Calculated properties

free-standing (001) slab of polar orthorhombic (Pca21) Hf0.5Zr0.5O2 with 6 cation layers, polar axis ∥ c, alternating Hf/Zr planes, 4 H2O added per face per 26 Å², +/− faces from as-cut P / PBEsol on r2SCAN+rVV10 geometries (remark: not checked against measurements; the film left that phase as it relaxed, and what it became depends on the search) / surface excess energy per unit area relative to the parent crystal and gaseous H2O at 0 K, averaged over both sides: -1.088 J/m2 / energy with respect to the bulk monoclinic (P21/c) phase and isolated H2O at 0 K: -243.6 meV per cation
unsupported 6-cation-layer HfO2 (001) slab cleaved from the tetragonal P42/nmc phase, hkl in the 3.6 × 3.6 × 5.2 Å cell setting, 1 NH3/25 Å² adsorbed on each face / r2SCAN+rVV10 (remark: not checked against measurements; the film left that phase as it relaxed, and what it became depends on the search) / surface excess energy per unit area relative to the parent crystal and gaseous NH3 at 0 K, averaged over both sides: 0.687 J/m2 / energy with respect to the bulk monoclinic (P21/c) phase and isolated NH3 at 0 K: 309.4 meV per cation / ΔE per adsorbed NH3 with respect to the clean film (negative when adsorption is favored): -1.726 eV
free-standing (011) slab of polar orthorhombic (Pca21) ZrO2 with 8 cation layers, polar axis along c, 2 O per surface replaced by 2 F each, per 38 Å² cell / PBEsol on r2SCAN+rVV10 geometries (remark: not checked against measurements; includes the effect of the field from its faces' net charge; it may have no barrier to the lower form; only metastable) / slab excess energy over the bulk crystal and isolated HF and H2O at 0 K, divided by the combined area of both faces: -0.288 J/m2 / ΔE vs. bulk m-phase (P21/c) and free HF and H2O at 0 K: -32.9 meV per cation